rev-vdW-DF2 gives an Y4Ag2ZnAl(10-10) slab [#166] (5.8 Å film) a work function of 3.5 eV.
DFT (PBEsol) predicts that a slab model of the (010) surface of Au2Ag6Sb (about 13 Å thick (on the ordered crystal's own axes), with Cd for the outermost Ag) has a work function of 4.1 eV.
As measured, undoped SrHfO3 (cubic perovskite, Pm-3m) has a band gap of 6.1 eV. DD-r2SCANH predicts that Hf_Sr× in SrHfO3 [#167] (40-atom cell) has a calculated widest gap near the Fermi level of 4.237 eV and a calculated gap between filled and empty levels of 2.720 eV.
r2SCAN meta-GGA predicts that the (001) surface of Sr2SiF8 [C2/m] (13.1 Å film) has an ionization energy of 6.5 eV.
rMGGAC gives an AgIBr2(100) slab [#12] (11.0 Å film) an ionization energy of 6.1 eV.
r2SCAN+SOC gives He_i× in ZrTaMo14 [#65] (32-atom cell) a density of states within about 0.4 eV of the Fermi level of 0.533 states/eV per atom.
HSE06+D3 predicts that a sheet of MgAl2Se4 [R-3m] (2 layers) has a mean distance to the nearest neighbour of 2.387 Å, a height between the outermost atoms of 22.47 Å and a mean spacing of the layers of 12.96 Å.
HSE06+D3(BJ) predicts that O_i× in Zr3SSe5 [#156] (36-atom cell, from the pure elements) (remark: doubtful: it includes the strain energy of another functional's geometry) has a formation energy of -1.4 eV.
DFT (PBEsol) predicts that CaAgGa4 [#12] has a volume of 19 Å³/atom.
DFT (PBEsol) gives a slab model of the (100) surface of CaMg2Cu4 (about 8 Å thick (on the ordered crystal's own axes)) a lattice constant a of 7.677 Å, a lattice constant b of 8.044 Å, a mean distance to the nearest neighbour of 2.562 Å and a height between the outermost atoms of 6.526 Å.
PET-MAD-S 1.6 (machine-learned potential) gives Cd_Zn× (site 1 of 2) in CdZnSe2 [#160] (32-atom cell, from the pure elements) a formation energy of 0.2 eV.
HSE06 hybrid DFT predicts that Cd4SSe2Te [#38] (remark: doubtful: it includes the strain energy of another functional's geometry) has a formation energy of -0.7 eV/atom.